First-principles data

We ran DFT (r2SCAN) on AgRhBa6 [R-3] and found that its shear modulus is 5.8 GPa, its Young's modulus is 15.0 GPa, its Poisson ratio is 0.29, its density is 4.14 g/cm³, its hydrostatic bulk modulus is 12.1 GPa and its universal anisotropy index is 1.5.
We ran r²SCAN+rVV10 on PtKCs2O2 [Pnnm] and found that its hole mass (along a) is 2.6 m_e and its hole mass (along c) is 21 m_e.
We ran DFT (r2SCAN) on NiFeYGe2 [I-4m2] and found that its electrons per atom (filled shells, Ge 4s) is 1.4, its band centre from the Fermi level (filled shells, Ge 4s) is -9.36 eV, its electrons per atom (filled shells, Ge 4p) is 3.2 and its band centre from the Fermi level (filled shells, Ge 4p) is -3.48 eV.
When ScLi3Se3 [R-3] is calculated with DFT (r2SCAN), the energy above hull is 51 meV/atom, the cohesive energy is 3.94 eV/atom and the density is 3.52 g/cm³.